Simulation summary

compound & case & functional & remark & out-of-plane polar displacement of cations relative to anions in cation layer 1 [angstrom] & out-of-plane polar displacement of cations relative to anions in cation layer 2 [angstrom] & out-of-plane polar displacement of cations relative to anions in cation layer 3 [angstrom] & out-of-plane polar displacement of cations relative to anions in cation layer 4 [angstrom] & out-of-plane polar displacement of cations relative to anions in cation layer 5 [angstrom] & out-of-plane polar displacement of cations relative to anions in cation layer 6 [angstrom] \\
\hline
short-circuited Ir/o-Hf0.5Zr0.5O2/Ir heterostructure (polar Pca2_1 phase, all layers (111)-oriented) & 10 cation monolayers, chemically ordered, fcc Ir epitaxially strained to the ferroelectric, atomically sharp interfaces, monodomain, P referenced to the Fm-3m fluorite phase, layers counted along P & r²SCAN+rVV10 & not checked against measurements & 0.13 & 0.18 & 0.17 & 0.17 & 0.17 & 0.17 \\
a shorted capacitor of polar (Pca21) ZrO2 (001) between Mo(110) electrodes & 8 cation planes thick, bcc Mo strained to fit the film, abrupt single-domain model, polarization counted from cubic fluorite, with 1/2 O added for each outermost cation at its top interface, polarized away from the top interface, planes counted from the interface that the polarization points away from & r²SCAN+rVV10 & not checked against measurements & 0.32 & 0.28 & 0.29 & 0.30 & 0.30 & 0.30 \\
(0001)-oriented wurtzite Al0.67Sc0.33N between shorted (110)-oriented molybdenum electrodes & 8 cation planes thick, ordered alloy with zigzag chains of the rarer cation, bcc Mo strained to fit the film, single domain, with 1/3 F added for each outermost cation at its top interface, polarized away from the top interface, planes counted from the interface that the polarization points away from & r²SCAN+rVV10 & not checked against measurements; an interface reacted & 0.80 & 0.53 & 0.50 & 0.51 & 0.51 & 0.51 \\
wurtzite-phase Al0.67Sc0.33N (0001) layer between two grounded Ti-terminated TiN (111) contacts & 8 cation planes thick, ordered alloy with zigzag chains of the rarer cation, rock-salt TiN strained to fit the film, abrupt single-domain model, with 1/3 N removed and 1/3 O added for each outermost cation at its top interface, polarized toward the top interface, planes counted from the interface that the polarization points away from & r²SCAN+rVV10 & not checked against measurements; the electrode is strained by up to 5.6% & 0.61 & 0.50 & 0.50 & 0.51 & 0.51 & 0.51 \\
PbZr0.5Ti0.5O3(001) thin-film capacitor (polar tetragonal P4mm phase) with TiN(001) electrodes at zero bias (short circuit) & 17 cation planes thick, ending in PbO, ordered alloy, rock-salt TiN strained to fit the film, abrupt single-domain model, planes counted from the interface that the polarization points away from & r²SCAN+rVV10 & not checked against measurements; the electrode is strained by up to 5.5% & 0.58 & 0.39 & 0.51 & 0.38 & 0.51 & 0.38 \\
(0001)-oriented wurtzite Al0.86B0.14N between shorted (111)-oriented rhodium electrodes & 8-cation-plane alloy film, zigzag-chain minority-cation order, Rh (fcc) strained to match, abrupt contacts, single-domain state, planes indexed from the contact P points away from & r²SCAN+rVV10 & not checked against measurements & 0.50 & 0.54 & 0.54 & 0.54 & 0.54 & 0.55 \\